Computed values

Within r2SCAN meta-GGA, the 4H-Ge(10$\bar{1}$0) surface (3.5 Å film, hydrogen-capped) is found to have a surface formation energy with respect to the bulk and H$_{2}$ molecules of 0.266 J m-2.
Within PET-OMat-S (machine-learned potential), the hexagonal diamond Si(10$\bar{1}$0) surface (No. 194) (16.7 Å film, hydrogen-capped) is found to have a surface formation energy with respect to the bulk and H$_{2}$ molecules of 0.083 J m-2.
The (10-10) surface of wurtzite SiGe (P63mc) (13.6 Å film, hydrogen-capped) was studied in DFT (PBE) (remark: doubtful: it includes the strain energy of another functional's geometry), where its surface formation energy with respect to the bulk and H$_{2}$ molecules equals 0.221 J m-2.
the 3C-SiC(110) surface (12.3 Å film, hydrogen-capped) was studied in DFT (PBE) (remark: doubtful: it includes the strain energy of another functional's geometry), where its surface formation energy with respect to the bulk and H$_{2}$ molecules equals -0.073 J m-2.
the GeSi$_{3}$(010) surface (No. 44) (19.2 Å film, hydrogen-capped) was studied in DFT (PBEsol), where its surface formation energy with respect to the bulk and H$_{2}$ molecules equals 0.241 J m-2.
the SnSi$_{3}$(11$\bar{2}$0) surface (No. 160) (10.2 Å film, hydrogen-capped) was studied in DFT-LDA (remark: doubtful: it includes the strain energy of another functional's geometry), where its surface formation energy with respect to the bulk and H$_{2}$ molecules equals 0.068 J m-2.
Within rVV10, the (110) surface plane of gray tin (Sn) (7.0 Å film, hydrogen-capped) (remark: doubtful: it includes the strain energy of another functional's geometry) is found to have a surface formation energy with respect to the bulk and H$_{2}$ molecules of 0.641 J m-2.
Within PET-OMat-S (machine-learned potential), the (110) surface plane of diamond (C) (3.8 Å film, hydrogen-capped) is found to have a surface formation energy with respect to the bulk and H$_{2}$ molecules of -0.986 J m-2.